Calculated properties

| Formula | Symmetry | Case | Theory | Result |
|---|---|---|---|---|
| NiCaCN | P4/nmm | substitutional boron on the nitrogen site (B_{N}), 1 in 8 | HSE06 | substitution energy 3.1 eV |
| MnMoV₂ | Fm-3m | (110) face, 8.3 Å film | HSE06 | calculated bandgap energy 0.0 eV |